Computed values

Within HSE06, O interstitial in an amorphous In-Zn mixed oxide (In:Zn = 1:3 by moles of metal) (mean over 3 sites with 1 In + 3 Zn around the defect's anion, Fermi level at the conduction band minimum, against ½O2) (remark: a learned potential made the glass; not checked against measurements, and a related check on crystals missed) is found to have a formation energy (charge -2) of 0.03 eV.

Within optB88-vdW//rev-vdW-DF2, an adlayer of atomic Br on N-terminated ε-TaN(10-11) (1.12 nm² cell) (remark: not checked against measurements) is found to have a mean formation energy per adsorbate (0.9 per nm², against Br2(g)) of -3.10 eV, a mean formation energy per adsorbate (1.8 per nm², against Br2(g)) of -3.11 eV, a mean formation energy per adsorbate (3.6 per nm², against Br2(g)) of -3.11 eV, a mean formation energy per adsorbate (4.5 per nm², against Br2(g)) of -2.88 eV, a mean formation energy per adsorbate (5.4 per nm², against Br2(g)) of -2.71 eV and a mean formation energy per adsorbate (6.3 per nm², against Br2(g)) of -2.56 eV.

aqueous [Ca(NH2OH)(H2O)7]²⁺ (square antiprismatic, singlet, ligand bound by 1 O on N, protonated at amine N; ligand, in any protonation state: hydroxylamine) was studied in B3LYP-D4/C-PCM with 12 explicit outer waters, where its mean bond length from Ca to the ligand's O on N equals 2.418 Å, its mean bond length from Ca to water equals 2.529 Å, its number of hydrogen bonds donated to the outer waters equals 13 and its number of hydrogen bonds accepted from the outer waters equals 7.

the reaction NiO(Cp)* → NiO* + (Cp)* on Ni(111) was studied in harmonic transition-state theory on rev-vdW-DF2 (remark: this method missed its lab check on barriers), where its log10 of the forward rate constant in s⁻¹ (200 °C) equals 8.2, its log10 of the forward rate constant in s⁻¹ (300 °C) equals 9.0, its log10 of the forward rate constant in s⁻¹ (400 °C) equals 9.6 and its log10 of the backward rate constant in s⁻¹ (300 °C, per site at unit coverages) equals 10.4.

Within HSE06 + Boltzmann transport with a constant mean free path, PSb3Zr5 [P6_3/mcm, #193] (r2SCAN-relaxed structure) (remark: the same calculation in r2SCAN missed its lab check) is found to have an apparent carrier density from the size of the mean Hall coefficient at 295 K of 1.40 ×10²² cm⁻³ and a Hall mobility at 295 K per nm of mean free path of 2.18 cm²/(V s).

gas-phase fragmentation of the ClO3F⁻ anion to O⁻ and neutral ClO2F was studied in ωB97M-V//ωB97X-D3(BJ) (remark: not checked against measurements), where its dissociation energy at 0 K equals 3.33 eV.

an As dangling bond (backed by two Ga and one Al) near the interface of Al2O3 on As-terminated GaAs(001) (1.0 Å into the GaAs from interface 2, the lower As-terminated (001) face of GaAs against Al2O3, total charge 0, reaction: among the atoms of As• + HF, a step that breaks As-H and Al-F and forms As-H and Al-F) was studied in r2SCAN+rVV10 (remark: one path at one site in one model; an end point may not be fully relaxed; not checked against measurements), where its energy of the initial state relative to the neutral passivated site alone and a free H atom equals -3.13 eV and its energy of the final state relative to the neutral passivated site alone and a free H atom equals -2.00 eV.

Within rev-vdW-DF2//r2SCAN+rVV10, the reaction Mo(MeCp)(CO)2(NO) → Mo(MeCp)(CO)(NO)* + CO (Mo(MeCp)(CO)2(NO) = dicarbonyl(methylcyclopentadienyl)(nitrosyl)molybdenum) on TiN(111) + 1 ML O (next-layer N sites) + 1/3 ML H (on O) (slab cell with a surface area of 0.93 nm²) (remark: not checked against measurements) is found to have a reaction energy (from the separated reactants to the adsorbed products) of 0.50 eV, a reaction energy (from the separated reactants to the separated products) of 0.74 eV, a reaction energy (from the separated reactants to the separated products, with the surface annealed) of 0.64 eV and a desorption energy of the gaseous product of 0.24 eV.